Computed values

We ran r²SCAN+rVV10 on a monolayer of SnSe isostructural with SnS (at +1% biaxial strain, uniform polarization reversal at fixed lattice, s is the path length over all atoms) (remark: not checked against measurements) and found that its E_rel at s = 0.14 Å (reference: s = 0) is 18.0 meV per 4-atom cell, its E_rel at s = 0.27 Å (reference: s = 0) is 55.2 meV per 4-atom cell, its E_rel at s = 0.45 Å (reference: s = 0) is 81.7 meV per 4-atom cell, its E_rel at s = 0.56 Å (reference: s = 0) is 76.6 meV per 4-atom cell and its E_rel at s = 0.66 Å (reference: s = 0) is 72.7 meV per 4-atom cell.